{"compound": "orthorhombic N2OTaY", "space_group": "#46", "method": "GGA-PBEsol", "bulk modulus [GPa]": 225}
{"compound": "Ti2RuC", "space_group": "P63/mmc", "method": "PET-OMat-S (machine-learned potential)", "bulk modulus [GPa]": 197}
{"compound": "tetragonal Cr7Mo", "space_group": "#139", "system": "at a pressure of 6 GPa", "method": "r²SCAN", "bulk modulus [GPa]": 298}
{"compound": "AgIn3As2Te2", "space_group": "P-4m2", "method": "GGA-PBEsol", "bulk modulus [GPa]": 51}
{"compound": "tetragonal Bi2OSSr5", "space_group": "#123", "method": "GGA-PBEsol", "bulk modulus [GPa]": 42}
{"compound": "tetragonal Cs3FO4S", "space_group": "#140", "method": "r²SCAN", "bulk modulus [GPa]": 28}
{"compound": "W2MoCrN4", "space_group": "P-62m", "method": "PET-OMat-S (machine-learned potential)", "bulk modulus [GPa]": 353}
{"compound": "tetragonal AuBa6Ca", "space_group": "#139", "method": "PET-MAD-S 1.6 (machine-learned potential)", "bulk modulus [GPa]": 10}
{"compound": "Pd5Cu", "space_group": "P-62m", "method": "EAM (force field)", "bulk modulus [GPa]": 183}
{"compound": "orthorhombic ReV", "space_group": "#74", "system": "constrained to the VCr lattice", "method": "PET-OMat-S (machine-learned potential)", "bulk modulus [GPa]": 475}
{"compound": "rhombohedral ordered PbS0.5Se0.5", "space_group": "#160", "method": "LDA", "bulk modulus [GPa]": 59}
{"compound": "rhombohedral ordered Sn0.5Ge0.5N", "space_group": "#166", "method": "PET-OMat-S (machine-learned potential)", "bulk modulus [GPa]": 127}